Simulation summary

| crystal | symmetry | case | method | remark | result | measured |
|---|---|---|---|---|---|---|
| rhombohedral RhPt (10-10) surface | No. 166 | 4.7 Å slab | PBEsol | - | average nearest-neighbor distance 2.568 Å; slab thickness d between the centres of the outermost atoms 4.154 Å; smallest interatomic separation 2.529 Å | - |
| orthorhombic AlP | No. 44 | Te atom occupying a P lattice site (TeP), +0.8% biaxial strain in the (110) plane, 1/16 doping | r2SCAN | doubtful | total magnetization of the cell 0.002 Bohr magnetons; highest spin moment of any atom 0.000 Bohr magnetons | - |
| tetragonal Sr2AgO4 (001) surface | No. 139 | 18.7 Å slab | vdW-DF | doubtful | DOS near E_F (about ±0.2 eV) 0.297 states/eV per atom | - |
| orthorhombic NaCuSe | No. 67 | neutral Na-site vacancy (VNa), +0.8% biaxial (110) strain, 24-atom supercell, elemental reference states | PBE | - | ΔE_f 1.29 eV | - |
| monoclinic Hf2TiC3 | No. 10 | vanadium atom occupying a Ti lattice site, 1/4 substitution | r2SCAN | - | DOS near E_F (about ±0.4 eV) 0.179 states/eV per atom | - |
| EuGe2-type CaSi2 | P-3m1 | (11-20) surface, 15.5 Å film | r2SCAN | doubtful: it includes the strain energy of another functional's geometry | surface formation energy 0.74 J m⁻² | - |
| cubic Pd | No. 225 | - | PBE | - | Drude plasma energy ħω_p averaged over directions 6.993 eV; (ρλ)_avg over directions 4.409 10⁻¹⁶ Ω m² | plasma energy = 5.67 eV (from infrared Drude fit, optical) |
| γ-TaNO (100) surface | - | 12.4 Å slab | PBE | - | electron affinity 4.61 eV | - |
| tetragonal WSi2 (110) surface | - | 9.1 Å slab | PET-MAD-S 1.6 (machine-learned potential) | - | surface formation energy 2.28 J m⁻² | - |
| monoclinic TiMnIr2Br12 | No. 5 | - | vdW-DF-cx | - | E_f -0.98 eV/atom | - |
| 3C-SiC (110) surface | No. 216 | H-passivated thin film, t = 4.6 Å | r2SCAN | - | electron affinity 2.30 eV | - |
| tetragonal PtSe | No. 131 | - | PBEsol | - | DOS near E_F (about ±0.4 eV) 0.287 states/eV per atom | - |
| β-Ga2Se3 (010) surface | - | 5.8 Å slab | HSE06@PBE | - | electron affinity 3.84 eV | - |
| trigonal MgCdZn2O4 (11-20) surface | No. 156 | 8.3 Å slab | PBEsol | - | average nearest-neighbor distance 1.953 Å; slab thickness d between the centres of the outermost atoms 7.298 Å; smallest interatomic separation 1.851 Å | - |
| hexagonal ZrWSi | No. 189 | - | LAK | - | DOS near E_F (about ±0.4 eV) 0.787 states/eV per atom | - |
| orthorhombic PtPdSi2 | No. 31 | - | PET-OMat-S (machine-learned potential) | - | volume per atom 15.2 Å³ per atom | - |